{"compound": "Ga4TeSe3", "space_group": "P3m1", "method": "r2SCAN+D3(BJ)-ATM", "remark": "doubtful", "mean electronic relative permittivity": 7.690}
{"compound": "LaCo2Ni2Zn", "space_group": "Ama2", "method": "SCAN", "magnetic moment [μB per atom]": 0.5}
{"compound": "ZrTi4N5 (001) surface", "space_group": "Immm", "system": "15.2 Å thin film", "method": "MACE-MPA-0 (machine-learned potential)", "surface energy [J/m²]": 2.4}
{"compound": "RuRh (11-20) surface", "space_group": "R-3m", "system": "6.7 Å thin film", "method": "DFT-PBEsol", "mean distance to the nearest neighbour [Å]": 2.545, "distance between the film's outermost nuclei [Å]": 5.143, "shortest distance between two atoms [Å]": 2.495}
{"compound": "HfTaSe3Te", "space_group": "Pm", "system": "S substituting for Se (site 4 of 6), 1 in 12", "method": "PBE+D3(BJ)", "substitution energy [eV]": -0.5}
{"compound": "B1 PbTe (001) surface", "system": "16.1 Å thin film", "method": "LAK", "ionization energy [eV]": 4.6, "experimental value": "PbTe (Fm-3m): ionisation energy 5 eV (sum of gap and electron affinity)"}
{"compound": "Pb3CdTe4", "space_group": "C2/m", "system": "(100) surface, 14.6 Å film", "method": "HSE06@PBE", "calculated smallest direct gap [eV]": 1.149}
{"compound": "MnP-type PdGe", "method": "DFT-r2SCAN", "density of states within about 0.4 eV of the Fermi level [states/eV per atom]": 0.271}